Simulation summary

Task: estimate the r²SCAN on HSE06 geometries result for a defect pair of interstitial H and a B-on-N antisite defect in hexagonal BN (at the measured lattice, charge 0, spin 1/2, about Cs symmetry, nucleus: B with 2 N at 1.43 to 1.44 Å and 1 B at 1.59 Å, 1.59 Å from the atom with the most spin, mean of 2 alike).
Answer: e²qQ/h for ¹¹B 4.52 MHz and integrated spin magnetization in the atom's Voronoi volume 0.022 electrons